Simulation summary

melt-quenched amorphous In–Ge–Te (15 at.% In, 27 at.% Ge and 58 at.% Te) by r2SCAN+rVV10 (remark: a learned potential made the glass; this method failed its lab check; its conductivities tend to be low) → AF thermal conductivity at 600 K 0.147 W/(m K)